Crystal & Space group & Functional & Result \\
\hline
ordered Ta$_{0.5}$Nb$_{0.5}$ & P4$_{2}$/mmc & r²SCAN & shear elastic modulus 39 GPa; elastic modulus (E) 110 GPa \\
BaIr$_{4}$Al$_{4}$ & I4/mmm & r²SCAN+rVV10 & V/N 17.1 Å3/atom \\